crystal, space group, system, method, remark, result
a-InGaZnO4 terminated by OH at an areal density of 6.9 nm⁻², -, "band of the bend of OH bonded to two Zn (the lower in wavenumber of 2 such; one mode per cell) at the reacting site after the step O-AlCl2* + H2O → O-AlCl(OH)* + HCl (earlier: AlCl3 monomer binds at O-H and loses Cl as HCl), cell area 1.2 nm²", rev-vdW-DF2, "not checked against measurements; one small patch, and a learned potential made the glass; the product may have lower forms", out-of-plane IR intensity per cell 2.8 km/mol
LiNbO3-type lithium tantalate, -, "Nb atom occupying a Ta lattice site (NbTa), using elemental reference phases for the atomic chemical potentials", hybrid DFT (HSE06), a hybrid suits this metal reservoir poorly; not checked against measurements, "defect formation energy at mid-gap 0.75 eV; most stable charge state with the Fermi level at midgap 0.00 e; defect formation energy ΔH_D,q (q = +3, E_F = E_V) -2.20 eV; defect formation energy ΔH_D,q (q = 0, E_F = E_V) 0.75 eV; defect formation energy ΔH_D,q (q = -1, E_F = E_V) 5.61 eV; defect formation energy ΔH_D,q (q = -2, E_F = E_V) 10.90 eV"
alpha-quartz silicon dioxide, No. 154, "Ga–K defect pair (Ga_{Si}–K_{i}), charge +1, spin 1/2, about C1 symmetry, nucleus: O with 1 Si at 1.62 Å, 1 Ga at 1.81 Å and 1 K at 2.77 Å, 2.47 Å from the atom with the most spin", hybrid DFT (HSE06), "HSE06, which gave the structure, may spread the hole too far", ¹⁷O Fermi contact term -25.6 MHz; ¹⁷O anisotropic HFCC A_aniso (A∥ = A_iso + 2A_aniso) -37.1 MHz; Voronoi atomic spin population ρ 0.217 electrons; PAW-sphere s spin population of the atom 0.005 electrons; net p-electron spin within the atom's projector augmented-wave sphere 0.191 electrons
"Si DB backed by three Si atoms near the Si(001)/SiO2 interface, interface model 3", -, "0.8 Å into the Si from interface 2, total charge 0, reaction: Si• + H2O → Si-OH + H", HSE06 + transition-state theory with a kT/h prefactor, "one path at one site in one model; the bonds that change differ from those named; the released atom ends up bonded, not free; the products have a lower arrangement; not checked against measurements", "log10 k_−1 (k_−1 in s⁻¹, reverse step, ZPE-corrected) at 125 °C 2.3; log10 k_−1 (k_−1 in s⁻¹, reverse step, ZPE-corrected) at 400 °C 6.8"
amorphous Ga-Zn-O with Ga:Zn = 1:1, -, "Zn atom (bonded to 4 O; 3.12 Å from the defect) at an O vacancy holding one H (charge -1; as H on metal; the missing O was bonded to 2 Ga and 2 Zn; nearest metals Ga at 1.1 Å, Ga at 1.7 Å, Zn at 2.3 Å, Zn at 2.4 Å and Zn at 3.5 Å)", LAK on r2SCAN geometries, such values missed their lab check; a learned potential made the glass; metals trap two of the electrons, ⁶⁷Zn NQCC (C_Q) 13.6 MHz
β-Ga2O3, C2/m, "Ti on Ga's site next to interstitial H, charge +1, spin 1/2, on the Ga site with 6 O at a mean 2.00 Å, about C1 symmetry, nucleus: Ga with 6 O at 1.93 to 2.09 Å, 3.04 Å from the atom with the most spin", r2SCAN on HSE06 geometries, -, ⁶⁹Ga nuclear quadrupole coupling eQV_zz/h 8.62 MHz; Voronoi atomic spin population ρ 0.010 electrons
P_Ta in a-Ta4N5, -, "sample mean, one value per site", DFT (r2SCAN), not checked against measurements; a learned potential made the glass; only 1 site gave a value; sites were chosen for an easy hop of the host's atom, "E_b(solute–V_Ta), neighbouring pair, positive for attraction -0.03 eV; Q − Q_self for the vacancy hop, with Ta as the self-diffusing atom (barrier difference less binding) 0.43 eV"
wurtzite ZnO, P63mc, "K on Zn's site, charge 0, spin 1/2, about Cs symmetry, nucleus: O with 3 Zn at 2.04 to 2.07 Å and 1 K at 2.39 Å, with the most spin", DD-PBE0 on HSE06 geometries, -, ¹⁷O Fermi contact term -52.7 MHz; ¹⁷O anisotropic HFCC A_aniso (A∥ = A_iso + 2A_aniso) -122 MHz; ¹⁷O nuclear quadrupole coupling e²Qq/h -12.7 MHz; Voronoi atomic spin population ρ 0.822 electrons
third transition state in the aqueous oxidation of the Si-Ge bond of SiH2(OH)-GeH3 (a cluster model of SiGe) by peracetic acid with HF, -, "3 further explicit waters, etchant at 1 mol/L, its parts already together, multistep oxidation; at this point: Ge-O forms, Si-Ge breaks and O-O breaks", B3LYP-D4/C-PCM, -, Si–Ge_LG distance (LG: leaving group) 2.530 Å; imaginary frequency (absolute value) 291 cm^-1
Si-H bond cleavage of cluster SiH2(CH3)-H (H-rich SiC or SiCO model) by OH⁻(aq), -, "associative attack at 1 molar etchant, with 3 more water molecules included explicitly", LC-ωPBE-D3(BJ)/SMD//B3LYP-D4, this method missed its lab check, "Gibbs free energy of the reactant complex relative to the separated reactants at 25 °C 28.2 kJ mol⁻¹; activation free energy from the separated reactants to the first transition state (Si–O bond formation) at 25 °C 62.5 kJ mol⁻¹; free energy of intermediate 1 (adduct) at 25 °C with respect to the separated reactants 56.7 kJ mol⁻¹; ΔG(isolated reactants → transition state 2) for cleavage of the Si–H bond at 25 °C 71.6 kJ mol⁻¹; Gibbs energy of the 2nd intermediate with respect to the infinitely separated reactants at 25 °C (bond ruptured, new group attached to the centre) 46.5 kJ mol⁻¹; G(TS3, H transfer) − G(isolated reactants) at 25 °C 46.5 kJ mol⁻¹"
amorphous In-Zn-O with In:Zn = 1:2, -, metal with a share of the trapped electrons at an O vacancy holding one H (charge -1; with two electrons trapped on metals), LAK ΔSCF on r2SCAN geometries, not checked against measurements; a learned potential made the glass; most sites may ionize in a larger cell; some sites include a lasting rearrangement of the glass; most sites are probably less stable than at charge +1, 1σ of the In 3d CLS (N = 21 sites with In as that atom) 0.25 eV; 1σ of the Zn 2p CLS (N = 19 sites with Zn as that atom) 0.32 eV
"initially bare InP(110), after adsorbing 2.7 N per nm²", -, "reaction NH3(g) → N(surface) + 3/2 H2(g), 1.47 nm² cell", r2SCAN+rVV10, "this method missed its lab check on metals; a rebuilt layer, which a real surface needn't reach", "cumulative average reaction energy up to this coverage, starting from zero 1.06 eV"